{"compound": "few-layer WS2 (N = 3) with AbA CaC AcA stacking order", "system": "stacking notation starts at the bottom, capitals mark anions", "method": "r²SCAN+rVV10", "out-of-plane distance between the interfacial atomic planes of layers 1 and 2 from the bottom [Å]": 3.127, "out-of-plane distance between the interfacial atomic planes of layers 2 and 3 from the bottom [Å]": 3.135}